With HSE03, we obtain for monoclinic La<sub>3</sub>Co<sub>2</sub>Ni<sub>4</sub> [C2/m] a density of states within about 0.4 eV of the Fermi level of 0.549 states/eV per atom. With vdW-DF3-opt2, we obtain for V6CrRu5 [Immm] a density of states within about 0.4 eV of the Fermi level of 1.162 states/eV per atom.